Computed values

Formula, Case, Theory, Remark, Isotropic ¹⁷O hyperfine coupling [MHz], Principal ¹⁷O hyperfine value (smallest in size) [MHz], Principal ¹⁷O hyperfine value (middle in size) [MHz], Principal ¹⁷O hyperfine value (largest in size) [MHz]
amorphous InGaZnO4, "O atom (neighbours Zn at 1.93 Å (which has 4 O), Zn at 1.93 Å (4 O), Ga at 1.97 Å (5 O), In at 2.34 Å (6 O); 2.74 Å from the defect) at interstitial H (charge 0; as H on metal; nearest metals Zn at 1.8 Å, Zn at 2.3 Å, In at 3.2 Å, Ga at 3.2 Å and In at 3.3 Å)", HSE06 on r2SCAN geometries, a learned potential made the glass; the structure isn't a minimum in HSE06; this form is never the stable one in HSE06, -13.3, -5.4, -5.5, -29.0
"amorphous mixed oxide of indium, gallium and zinc in the atomic proportions 3:2:1", "O atom (neighbours Ga at 1.88 Å (which has 4 O), Ga at 1.91 Å (4 O), In at 2.13 Å (4 O); 3.24 Å from the defect) at an O vacancy (charge +1; the missing O was bonded to 3 In and 1 Ga; nearest metals In at 1.6 Å, Ga at 2.0 Å, In at 2.5 Å, In at 2.7 Å and Zn at 3.3 Å)", HSE06 on r2SCAN geometries, not checked against measurements; a learned potential made the glass; it may ionize in a larger cell; this form is never the stable one in HSE06, -60.9, -56.9, -57.3, -68.5